DFT-HSE06 gives Li2Mg(CO3)2 (R3) a calculated least direct gap of 6.70 eV.